According to GGA-PBEsol, orthorhombic Ag2HgGeSe2Te2 (Fmm2) (+3% strain along the [100] axis, no transverse cell relaxation) has a strain energy of 5.033 meV per atom and a longitudinal stress in uniaxial tension (+) or compression (−) of 1.840 GPa.

According to r²SCAN, monoclinic Zn3SbI3 (Pm) has a lowest zone-center optical phonon frequency (negative if imaginary) of 33.60 1/cm, an average ε_∞ of 5.692 and a polarization-averaged long-wavelength refractive index of 2.386.

At the DFT-LDA level, tetragonal Ba2CoAuN (P4/mmm) (at p = 4.5 GPa) shows a near-Fermi-level density of states (DOS, window half-width ≈ 0.2 eV) of 0.411 states/eV per atom.

According to r²SCAN+D3(BJ)-ATM, Mg2AlBiO6 (R3) (remark: doubtful: it includes the strain energy of another functional's geometry) has a ΔE_f of -2.4 eV atom⁻¹.

According to BEEF-vdW, BaCaGa (P-1) has a near-Fermi-level density of states (DOS, window half-width ≈ 0.4 eV) of 0.804 states/eV per atom.

According to r²SCAN+SOC, rhombohedral In3Al2PSb4 (R3m) ((0001) plane strained biaxially by +3%, remaining dimensions unchanged) has a strain energy of 20.08 meV per atom and an average of the two in-plane principal stresses (tension taken as positive) of 3.243 GPa.

At the SCAN level, cubic PdCu4Sn (F-43m) shows a ΔE_f of -0.1 eV atom⁻¹.

According to GGA-PBEsol, KLaGe2O6 (Imm2) (remark: doubtful) has an average ε_∞ of 5.405 and a polarization-averaged long-wavelength refractive index of 2.325.

According to PBEsol+U, CsFeF6 (R-3m) (remark: without LO-TO splitting) has an ω_max(Γ) of 670 1/cm.

According to HSE, hexagonal NbIrCo (P6_3/mmc) (+3.6% strain along the [11-20] axis, no transverse cell relaxation) has a calculated VBM–CBM gap of 0.0 eV.

According to GGA-PBEsol, cubic TiPdNiAl (F-43m) has a bulk elastic modulus of 176 GPa.

According to r²SCAN+D3(BJ), monoclinic Ti2Te5Se (Pm) has an average bond length from Se to its 3 closest atoms of 2.619 Å and an average bond length from Te to its 3 closest atoms of 2.835 Å.

At the vdW-DF-cx level, tetragonal AgZn2AlS4 (I-42m) (remark: doubtful: it includes the strain energy of another functional's geometry) shows a ΔE_f of -0.9 eV atom⁻¹.

At the HISS level, rhombohedral SnGe3O8 (R-3) shows a max. Γ phonon freq. (computed cell) of 792.0 1/cm.

At the HSE level, triclinic Ti2Sn2Te3SSe4 (P1) (applied [010]–[001] shear of +1.2%) (remark: without LO-TO splitting) shows an ω_max(Γ) of 412 1/cm.

According to rev-vdW-DF2, CuCd (Pnma) (remark: doubtful: it includes the strain energy of another functional's geometry) has a ΔE_f of 0.1 eV atom⁻¹.